Computed values

Formula; Symmetry; System; measured; Functional; Result
Pb₆OS₅; C2/m, no. 12; -; -; r2SCAN meta-GGA; directionally averaged hole effective mass (harmonic mean) 0.174 m0
manganese bismuth; P6₃/mmc, no. 194; NSP calculation; MnBi (low-temperature phase, NiAs type, P63/mmc): band gap = 0 eV (metallic, no gap); DFT (PBE); calculated bandgap 0.00 eV